{"formula": "TaCo4Cu", "sg": "F-43m", "case": "Fe substituting for Cu, 1 in 4", "xc": "r2SCAN meta-GGA", "lattice parameter along the a axis [angstrom]": 6.619, "average bond length at the dopant site (16 nearest neighbors) [angstrom]": 2.784, "change in average atomic volume [%]": 0.106}
{"formula": "cubic Al1 Co4 Ta1", "sg": "F-43m, #216", "xc": "r2SCAN meta-GGA", "lattice parameter along the a axis [angstrom]": 6.572, "mass density [g/cm^3]": 10.38, "average nearest-neighbour interatomic distance [angstrom]": 2.442, "Co–neighbour distance averaged over the 6 closest atoms [angstrom]": 2.324}
{"formula": "wurtzite ZnS", "sg": "P63mc, #186", "case": "Cr incorporated on the Zn sublattice (CrZn), 12.5% Cr-doped", "xc": "r2SCAN meta-GGA", "lattice parameter along the a axis [angstrom]": 3.801, "c-axis lattice parameter [angstrom]": 6.303, "average bond length at the dopant site (4 nearest neighbors) [angstrom]": 2.385, "change in average atomic volume [%]": 1.110}
{"formula": "cubic Ca1 La1 Mg2", "sg": "Fm-3m, #225", "xc": "DFT (PBEsol)", "lattice parameter along the a axis [angstrom]": 7.835}
{"formula": "orthorhombic Fe1 Mn3 Ni12", "sg": "Cmmm, #65", "xc": "r2SCAN meta-GGA", "lattice parameter along the a axis [angstrom]": 7.080, "lattice constant b [angstrom]": 14.16, "c-axis lattice parameter [angstrom]": 3.539}
{"formula": "tetragonal Ge2 Sn1", "sg": "I-4m2, #119", "case": "Sb incorporated on the Ge sublattice (SbGe) (next to 4 Sn), sublattice concentration 1/20", "xc": "r2SCAN meta-GGA", "lattice parameter along the a axis [angstrom]": 4.266, "c-axis lattice parameter [angstrom]": 18.08, "average bond length at the dopant site (4 nearest neighbors) [angstrom]": 2.830, "change in average atomic volume [%]": 2.369}
{"formula": "EuI2", "sg": "P21/c", "case": "S substituting for I (4-fold site), 1 in 16", "xc": "DFT (PBEsol)", "lattice parameter along the a axis [angstrom]": 7.396, "lattice constant b [angstrom]": 7.979, "c-axis lattice parameter [angstrom]": 7.662, "average bond length at the dopant site (4 nearest neighbors) [angstrom]": 2.880, "change in average atomic volume [%]": -3.411}
{"formula": "Cu2HgIn2S5", "sg": "P1", "xc": "r2SCAN meta-GGA", "lattice parameter along the a axis [angstrom]": 3.965, "lattice constant b [angstrom]": 5.596, "c-axis lattice parameter [angstrom]": 10.54}